crystal; system; theory; remark; 0 K thermochemical limit for the reaction [eV]
the gas-phase dissociative ionization e⁻ + Hf(NMe2)2(OEt) → Hf(NMe2)(OEt)⁺ + NMe2 + 2 e⁻; -; r²SCAN-D4//ωB97X-D3(BJ); not checked against measurements; 9.42
the gas-phase dissociative electron attachment e⁻ + Ir(acac)(chd) → Ir(chd)⁻ + acac; acac: acetylacetonato, chd: 1,3-cyclohexadiene; PBE0-D3(BJ)//ωB97X-D3(BJ); not checked against measurements; 4.46
gas-phase dissociative ionization e⁻ + ZrCl3(Me-amd) → ZrCl2(Me-amd)⁺ + Cl + 2 e⁻; Me-amd: N,N'-dimethylacetamidinato; r²SCAN-D4//ωB97X-D3(BJ); not checked against measurements; 10.60
gas-phase DEA reaction e⁻ + SeBr → Se⁻ + Br; -; PBE0-D3(BJ)//ωB97X-D3(BJ); not checked against measurements; 0.45
ion-pair production in the gas phase (e + SiH₂(NiPr₂) → SiH(NiPr₂)⁺ + H⁻ + e); -; r²SCAN-D4//ωB97X-D3(BJ); not checked against measurements; 9.08
the gas-phase dissociative electron attachment e⁻ + Me2C=CH2 → CH3CCH2⁻ + CH3; parent molecule: isobutene; r²SCAN-D4//ωB97X-D3(BJ); not checked against measurements; 3.39
gas-phase EI fragmentation GeFI + e⁻ → [GeI]⁺ + F + 2e⁻; -; B2GP-PLYP-D3(BJ)//ωB97X-D3(BJ); not checked against measurements; 12.39
ionizing collision of an electron with a free TiCl(OH)₃ molecule producing Ti(OH)₃ + Cl⁺ + 2e; -; ωB97M-V//ωB97X-D3(BJ); not checked against measurements; 17.05
gas-phase dipolar dissociation e⁻ + Mn₂(CO)₁₀ → Mn(CO)₅⁺ + Mn(CO)₅⁻ + e⁻; -; ωB97M-V//ωB97X-D3(BJ); not checked against measurements; 6.47
the gas-phase dissociative ionization e⁻ + AsH(SiH3) → AsH⁺ + SiH3 + 2 e⁻; -; B2GP-PLYP-D3(BJ)//ωB97X-D3(BJ); not checked against measurements; 12.05
the gas-phase dissociative electron attachment e⁻ + Nb(OH)4 → Nb(OH)3⁻ + OH; -; r²SCAN-D4//ωB97X-D3(BJ); not checked against measurements; 4.17
the gas-phase dissociative electron attachment e⁻ + AlS → Al + S⁻; -; B2GP-PLYP-D3(BJ)//ωB97X-D3(BJ); not checked against measurements; 2.14
electron-impact dissociative attachment of SiHCl₂ gas forming SiHCl and Cl⁻; -; B2GP-PLYP-D3(BJ)//ωB97X-D3(BJ); not checked against measurements; -0.14
gas-phase dissociative ionization e⁻ + GaMe2(CH2SiMe3) → GaMe(CH2SiMe3)⁺ + CH3 + 2 e⁻; -; ωB97M-V//ωB97X-D3(BJ); not checked against measurements; 8.83
the gas-phase ion-pair formation e⁻ + Ta(NH2)2 → Ta(NH2)⁺ + NH2⁻ + e⁻; -; ωB97M-V//ωB97X-D3(BJ); "not checked against measurements; a ground state's spin is unsure"; 10.72
electron-impact dissociative attachment of PO₂F gas forming POF and O⁻; -; ωB97M-V//ωB97X-D3(BJ); not checked against measurements; 3.11
the gas-phase dissociative ionization e⁻ + InF3(py) → InF2(py) + F⁺ + 2 e⁻; py: pyridine; ωB97M-V//ωB97X-D3(BJ); not checked against measurements; 22.26
gas-phase dissociative ionization e⁻ + SiF4(NMe3) → SiF4 + NMe3⁺ + 2 e⁻; -; r²SCAN-D4//ωB97X-D3(BJ); not checked against measurements; 8.00
gas-phase dissociative ionization e⁻ + AlMe2(NH2) → AlMe(NH2)⁺ + CH3 + 2 e⁻; -; B2GP-PLYP-D3(BJ)//ωB97X-D3(BJ); not checked against measurements; 9.86
SiH₃⁻ + Al DEA channel of gaseous Al(SiH₃); -; CCSD(T)//ωB97X-D3(BJ); not checked against measurements; 1.05
IrS⁻ + S dissociation channel of electron attachment to an isolated IrS₂ molecule; -; B2GP-PLYP-D3(BJ)//ωB97X-D3(BJ); not checked against measurements; 2.33
gas-phase dissociative ionization e⁻ + W(NtBu)(NMe2)2 → W(NMe2)2 + NtBu⁺ (rearranged) + 2 e⁻; -; ωB97M-V//ωB97X-D3(BJ); "not checked against measurements; a ground state's spin is unsure"; 11.67
the gas-phase dissociative electron attachment e⁻ + AlCl(NH2)2 → AlCl(NH2)⁻ + NH2; -; B2GP-PLYP-D3(BJ)//ωB97X-D3(BJ); not checked against measurements; 2.92
the gas-phase dissociative ionization e⁻ + Si(O)MeCl → Si(O)Me + Cl⁺ + 2 e⁻; -; r²SCAN-D4//ωB97X-D3(BJ); not checked against measurements; 17.53